Computed values

When PtCuZn4 (C2/m) is calculated with r²SCAN, the shear modulus is 39.6 GPa, the Young's modulus is 108 GPa, the Poisson ratio is 0.37, the density is 10.6 g/cm³, the hydrostatic bulk modulus is 138 GPa and the universal anisotropy index is 2.4.